Calculated properties

Crystal  Space group  Method  Volume [Å3/atom]
PbSnBr4  R-3m  DFT (LDA)  31.9